DFT results

Within r2SCAN, an O atom (bonded to 1 Ga and 2 Zn; 3.13 Å from the defect) at an O vacancy (charge 0; the missing O was bonded to 2 Ga and 1 Zn; nearest metals Ga at 1.6 Å, Zn at 1.7 Å, Ga at 2.8 Å, Zn at 3.0 Å and Ga at 3.2 Å) in amorphous oxide of Ga and Zn in the atomic ratio 1:1 (remark: such values missed their lab check; a learned potential made the glass) is found to have a ¹⁷O quadrupolar coupling constant C_Q of 5.73 MHz and an asymmetry parameter of the nuclear quadrupole interaction of 0.40.
Within LAK on r2SCAN geometries, an O atom (bonded to 1 In, 1 Ga and 1 Zn; 2.79 Å from the defect) at an O vacancy with one H 3.6 Å away (charge -1; as H on metal; the missing O was bonded to 2 In and 1 Ga; the metals nearest to the vacant site are Zn at 1.5 Å, In at 1.9 Å, Zn at 2.1 Å, Zn at 2.6 Å and Ga at 3.0 Å) in a-InGaZnO4 (cooling rate 270 K/ps) (remark: such values missed their lab check; a learned potential made the glass; metals trap two of the electrons, and in HSE06 such forms are almost never as stable as charge +1; includes a lasting rearrangement of the glass) is found to have a ¹⁷O quadrupolar coupling constant C_Q of 5.70 MHz.
An O atom (bonded to 4 In; 3.64 Å from the defect) at an O vacancy (charge 0; the missing O was bonded to 4 In; nearest metals In at 1.9 Å, In at 2.1 Å, In at 2.3 Å, In at 2.8 Å and In at 3.9 Å) in amorphous In2O3 was studied in LAK on r2SCAN geometries (remark: such values missed their lab check; a learned potential made the glass; the structure isn't a minimum in HSE06; it may ionize in a larger cell), where its ¹⁷O quadrupolar coupling constant C_Q equals 1.97 MHz.
Within r2SCAN, an O atom (bonded to 1 In and 3 Ga; 3.41 Å from the defect) at interstitial H (charge +1; as a hydroxyl; nearest metals Ga at 2.4 Å, Ga at 2.4 Å, Ga at 3.0 Å, Ga at 3.1 Å and In at 3.4 Å) in amorphous In-Ga oxide (In:Ga = 1:2) (remark: such values missed their lab check; a learned potential made the glass) is found to have a ¹⁷O quadrupolar coupling constant C_Q of 3.96 MHz and an asymmetry parameter of the nuclear quadrupole interaction of 0.61.
An O atom (bonded to 2 In and 1 Zn at 1.84 to 2.04 Å) in non-crystalline In–Ga–Zn oxide with [In]:[Ga]:[Zn] = 3:1:1 (quenched, defect-free, sample ID 8) was studied in r2SCAN with semicore states (remark: such values missed their lab check; a learned potential made the glass), where its ¹⁷O quadrupolar coupling constant C_Q equals 5.41 MHz.
Within LAK on r2SCAN geometries, an O atom (bonded to 2 In and 1 Ga; 1.66 Å from the defect) at interstitial H (charge +1; as a hydroxyl; nearest metals In at 2.4 Å, Ga at 2.4 Å, Ga at 2.5 Å, In at 2.6 Å and In at 3.8 Å) in amorphous In-Ga oxide (In:Ga = 1:1) (remark: such values missed their lab check; a learned potential made the glass; the sign means little, as η is near 1) is found to have a ¹⁷O quadrupolar coupling constant C_Q of -3.82 MHz.
An O atom (bonded to 4 In at 2.10 to 2.33 Å) in amorphous oxide of In and Ga in the atomic ratio 2:1 (quenched, defect-free, sample ID 3) was studied in LAK on r2SCAN geometries (remark: such values missed their lab check; a learned potential made the glass), where its ¹⁷O quadrupolar coupling constant C_Q equals 2.64 MHz.
Within r2SCAN, an O atom (bonded to 3 Ga; 3.78 Å from the defect) at interstitial H (charge -1; as a hydroxyl; nearest metals Ga at 2.4 Å, Zn at 2.6 Å, In at 2.8 Å, Ga at 3.0 Å and Ga at 3.1 Å) in non-crystalline In–Ga–Zn oxide with [In]:[Ga]:[Zn] = 2:3:1 (remark: such values missed their lab check; a learned potential made the glass; metals trap two of the electrons, and in HSE06 such forms are almost never as stable as charge +1; includes a lasting rearrangement of the glass) is found to have a ¹⁷O quadrupolar coupling constant C_Q of 5.48 MHz and an asymmetry parameter of the nuclear quadrupole interaction of 0.30.
Within LAK on r2SCAN geometries, an O atom (bonded to 1 In and 4 Zn at 2.02 to 2.19 Å) in amorphous In-Zn oxide (In:Zn = 1:3) (defect-free, quenched sample 5) (remark: such values missed their lab check; a learned potential made the glass) is found to have a ¹⁷O quadrupolar coupling constant C_Q of -2.92 MHz.
An O atom (bonded to 2 Ga and 1 Zn; 3.17 Å from the defect) at an O vacancy (charge +2; the missing O was bonded to 3 Ga; nearest metals Ga at 1.7 Å, Ga at 1.9 Å, Ga at 2.5 Å, Ga at 3.3 Å and Zn at 3.3 Å) in amorphous oxide of Ga and Zn in the atomic ratio 2:1 was studied in r2SCAN (remark: such values missed their lab check; a learned potential made the glass; includes a lasting rearrangement of the glass), where its ¹⁷O quadrupolar coupling constant C_Q equals 5.96 MHz and its asymmetry parameter of the nuclear quadrupole interaction equals 0.48.
An O atom (bonded to 4 In at 2.12 to 2.39 Å) in amorphous oxide of In and Ga in the atomic ratio 3:1 (quenched, defect-free, sample ID 5) was studied in r2SCAN with semicore states (remark: such values missed their lab check; a learned potential made the glass), where its ¹⁷O quadrupolar coupling constant C_Q equals 1.17 MHz.
Within r2SCAN, an O atom (bonded to 3 In and 1 Zn; 3.49 Å from the defect) at an O vacancy holding one H (charge +1; as H on metal; the missing O was bonded to 2 In and 2 Zn; nearest metals Zn at 2.0 Å, In at 2.1 Å, Zn at 2.1 Å, In at 2.5 Å and Zn at 2.9 Å) in amorphous oxide of In and Zn in the atomic ratio 1:2 (remark: such values missed their lab check; a learned potential made the glass; the sign means little, as η is near 1) is found to have a ¹⁷O quadrupolar coupling constant C_Q of -2.54 MHz and an asymmetry parameter of the nuclear quadrupole interaction of 0.97.
Within HSE06 on r2SCAN geometries, an O atom (bonded to 3 Ga; 3.28 Å from the defect) at an O vacancy (charge +2; the missing O was bonded to 4 Ga; nearest metals Ga at 2.1 Å, Ga at 2.2 Å, Ga at 2.3 Å, Ga at 2.5 Å and Ga at 3.4 Å) in amorphous Ga2O3 (remark: such values missed their lab check; a learned potential made the glass; the sign means little, as η is near 1) is found to have a ¹⁷O quadrupolar coupling constant C_Q of 5.52 MHz.
Within HSE06 on r2SCAN geometries, an O atom (bonded to 4 Zn; 2.92 Å from the defect) at an O vacancy holding one H (charge -1; as H on metal; the missing O was bonded to 4 Zn; nearest metals Zn at 1.7 Å, Zn at 1.8 Å, Zn at 1.9 Å, Zn at 2.1 Å and Zn at 3.2 Å) in amorphous oxide of In and Zn in the atomic ratio 1:5 (remark: such values missed their lab check; a learned potential made the glass; it may ionize in a larger cell; metals trap two of the electrons, and in HSE06 such forms are almost never as stable as charge +1) is found to have a ¹⁷O quadrupolar coupling constant C_Q of -1.40 MHz.
Within r2SCAN, an O atom (bonded to 1 In and 3 Zn; 3.49 Å from the defect) at an O vacancy (charge +2; the missing O was bonded to 4 Zn; nearest metals Zn at 2.1 Å, Zn at 2.6 Å, Zn at 2.8 Å, Zn at 2.9 Å and Ga at 3.5 Å) in non-crystalline In–Ga–Zn oxide with [In]:[Ga]:[Zn] = 1:3:6 (remark: such values missed their lab check; a learned potential made the glass) is found to have a ¹⁷O quadrupolar coupling constant C_Q of -1.99 MHz and an asymmetry parameter of the nuclear quadrupole interaction of 0.75.
Within r2SCAN, an O atom (neighbours Ga at 1.87 Å (which has 4 O), Ga at 1.92 Å (3 O), Zn at 2.02 Å (4 O), In at 2.31 Å (6 O); 3.04 Å from the defect) at interstitial H (charge -1; as H on metal; nearest metals Ga at 1.5 Å, Zn at 2.3 Å, Ga at 3.1 Å, Ga at 3.2 Å and Ga at 3.2 Å) in amorphous In-Ga-Zn oxide (In:Ga:Zn = 1:2:1) (remark: such values missed their lab check; a learned potential made the glass; usually not the lowest form at this charge) is found to have a ¹⁷O quadrupolar coupling constant C_Q of 2.32 MHz and an asymmetry parameter of the nuclear quadrupole interaction of 0.06.
An O atom (bonded to 3 In and 1 Zn at 1.96 to 2.23 Å) in amorphous oxide of In and Zn in the atomic ratio 2:1 (quenched, defect-free, sample ID 5) was studied in LAK on r2SCAN geometries (remark: such values missed their lab check; a learned potential made the glass), where its ¹⁷O quadrupolar coupling constant C_Q equals 2.67 MHz.
Within LAK on r2SCAN geometries, an O atom (bonded to 3 In and 1 Zn; 3.00 Å from the defect) (the higher in coupling of 2 such) at an O vacancy (charge +2; the missing O was bonded to 1 In and 2 Zn; nearest metals In at 2.2 Å, Zn at 2.3 Å, Zn at 2.5 Å, In at 3.2 Å and In at 3.7 Å) in amorphous oxide of In and Zn in the atomic ratio 5:1 (remark: such values missed their lab check; a learned potential made the glass) is found to have a ¹⁷O quadrupolar coupling constant C_Q of 1.83 MHz.
An O atom (bonded to 3 Ga at 1.81 to 1.94 Å) in amorphous oxide of Ga and Zn in the atomic ratio 5:1 (quenched, defect-free, sample ID 5) was studied in LAK on r2SCAN geometries (remark: such values missed their lab check; a learned potential made the glass), where its ¹⁷O quadrupolar coupling constant C_Q equals 4.72 MHz.
Within r2SCAN, an O atom (bonded to 1 In, 1 Ga and 2 Zn; 2.89 Å from the defect) at an O vacancy (charge 0; the missing O was bonded to 1 In, 1 Ga and 2 Zn; nearest metals Ga at 1.6 Å, Zn at 1.7 Å, In at 2.1 Å, Zn at 2.6 Å and Ga at 3.3 Å) in amorphous In-Ga-Zn oxide (In:Ga:Zn = 1:1:4) (remark: such values missed their lab check; a learned potential made the glass) is found to have a ¹⁷O quadrupolar coupling constant C_Q of -1.95 MHz and an asymmetry parameter of the nuclear quadrupole interaction of 0.63.
An O atom (bonded to 1 In, 1 Ga and 2 Zn; to 1 In, 1 Ga and 1 Zn without the defect; 2.73 Å from the defect) at interstitial H (charge -1; as H on metal; nearest metals Ga at 1.6 Å, Zn at 1.9 Å, Zn at 3.1 Å, In at 3.2 Å and In at 3.3 Å) in non-crystalline In–Ga–Zn oxide with [In]:[Ga]:[Zn] = 2:1:3 was studied in HSE06 on r2SCAN geometries (remark: such values missed their lab check; a learned potential made the glass; usually not the lowest form at this charge; includes a lasting rearrangement of the glass), where its ¹⁷O quadrupolar coupling constant C_Q equals -2.60 MHz.
Within LAK on r2SCAN geometries, an O atom (bonded to 2 Ga and 2 Zn; to 1 Ga and 2 Zn without the defect; 2.50 Å from the defect) at an O vacancy (charge 0; the missing O was bonded to 2 Ga and 1 Zn; nearest metals Zn at 1.5 Å, Ga at 1.9 Å, Ga at 2.4 Å, Zn at 3.2 Å and Zn at 3.4 Å) in amorphous oxide of Ga and Zn in the atomic ratio 1:2 (remark: such values missed their lab check; a learned potential made the glass) is found to have a ¹⁷O quadrupolar coupling constant C_Q of -3.77 MHz.
Within LAK on r2SCAN geometries, an O atom (bonded to 1 In, 1 Ga and 1 Zn; 2.51 Å from the defect) at an O vacancy holding one H (charge -1; as H on metal; the missing O was bonded to 1 In, 1 Ga and 1 Zn; nearest metals Ga at 1.7 Å, In at 2.2 Å, Zn at 2.4 Å, Zn at 3.1 Å and Zn at 3.2 Å) in non-crystalline In–Ga–Zn oxide with [In]:[Ga]:[Zn] = 1:1:2 (remark: such values missed their lab check; a learned potential made the glass; it may ionize in a larger cell; metals trap two of the electrons, and in HSE06 such forms are almost never as stable as charge +1) is found to have a ¹⁷O quadrupolar coupling constant C_Q of 4.79 MHz.
An O atom (bonded to 3 In and 1 Zn at 2.00 to 2.25 Å) in amorphous oxide of In and Zn in the atomic ratio 1:1 (quenched, defect-free, sample ID 5) was studied in LAK on r2SCAN geometries (remark: such values missed their lab check; a learned potential made the glass), where its ¹⁷O quadrupolar coupling constant C_Q equals -2.45 MHz.
Within HSE06 on r2SCAN geometries, an O atom (bonded to 3 In; 3.56 Å from the defect) at an O vacancy (charge 0; the missing O was bonded to 2 In and 1 Ga; nearest metals Ga at 1.5 Å, In at 1.6 Å, In at 2.3 Å, In at 3.2 Å and In at 3.5 Å) in amorphous In-Ga-Zn oxide (In:Ga:Zn = 10:1:1) (remark: such values missed their lab check; a learned potential made the glass) is found to have a ¹⁷O quadrupolar coupling constant C_Q of 4.94 MHz.
Within LAK on r2SCAN geometries, an O atom (bonded to 1 In, 1 Ga and 2 Zn; to 1 Ga and 2 Zn without the defect; 2.73 Å from the defect) at an O vacancy holding one H (charge +1; as H on metal; the missing O was bonded to 2 In and 2 Zn; nearest metals In at 1.9 Å, Zn at 2.0 Å, Zn at 2.4 Å, In at 2.6 Å and Ga at 3.5 Å) in non-crystalline In–Ga–Zn oxide with [In]:[Ga]:[Zn] = 5:1:3 (remark: such values missed their lab check; a learned potential made the glass) is found to have a ¹⁷O quadrupolar coupling constant C_Q of 2.44 MHz.
Within LAK on r2SCAN geometries, an O atom (bonded to 2 In and 2 Zn at 1.93 to 2.25 Å) in non-crystalline In–Ga–Zn oxide with [In]:[Ga]:[Zn] = 2:1:2 (quenched, defect-free, sample ID 6) (remark: such values missed their lab check; a learned potential made the glass) is found to have a ¹⁷O quadrupolar coupling constant C_Q of 1.96 MHz.
Within r2SCAN, an O atom (bonded to 1 In and 3 Zn; 3.33 Å from the defect) at interstitial H (charge -1; as a hydroxyl; nearest metals Zn at 2.5 Å, Zn at 2.6 Å, Ga at 2.6 Å, Zn at 2.7 Å and Zn at 3.0 Å) in non-crystalline In–Ga–Zn oxide with [In]:[Ga]:[Zn] = 5:1:6 (remark: such values missed their lab check; a learned potential made the glass; it may ionize in a larger cell; metals trap two of the electrons, and in HSE06 such forms are almost never as stable as charge +1; includes a lasting rearrangement of the glass) is found to have a ¹⁷O quadrupolar coupling constant C_Q of -1.58 MHz and an asymmetry parameter of the nuclear quadrupole interaction of 0.49.
An O atom (bonded to 3 Ga; 3.62 Å from the defect) at interstitial H (charge +1; as a hydroxyl; nearest metals Ga at 2.3 Å, Ga at 2.4 Å, Ga at 2.7 Å, Ga at 3.0 Å and Ga at 3.0 Å) in amorphous In-Ga-Zn oxide (In:Ga:Zn = 1:4:1) was studied in LAK on r2SCAN geometries (remark: such values missed their lab check; a learned potential made the glass), where its ¹⁷O quadrupolar coupling constant C_Q equals 4.47 MHz.
Within LAK on r2SCAN geometries, an O atom (bonded to 4 Zn; 3.92 Å from the defect) at interstitial H (charge -1; as a hydroxyl; nearest metals Zn at 2.5 Å, Zn at 2.5 Å, Zn at 3.3 Å, Zn at 3.4 Å and Zn at 3.6 Å) in amorphous oxide of Ga and Zn in the atomic ratio 1:5 (remark: such values missed their lab check; a learned potential made the glass; it may ionize in a larger cell; metals trap two of the electrons, and in HSE06 such forms are almost never as stable as charge +1) is found to have a ¹⁷O quadrupolar coupling constant C_Q of 1.69 MHz.
An O atom (bonded to 2 In and 1 Ga; to 3 In without the defect; 2.74 Å from the defect) at an O vacancy holding two H (charge 0; as two H on metals; the missing O was bonded to 2 In, 1 Ga and 1 Zn; nearest metals Zn at 1.7 Å, Ga at 2.0 Å, In at 2.8 Å, In at 2.8 Å and In at 3.2 Å) in amorphous In-Ga-Zn oxide (In:Ga:Zn = 3:2:1) was studied in r2SCAN (remark: such values missed their lab check; a learned potential made the glass; includes a lasting rearrangement of the glass), where its ¹⁷O quadrupolar coupling constant C_Q equals 5.53 MHz and its asymmetry parameter of the nuclear quadrupole interaction equals 0.20.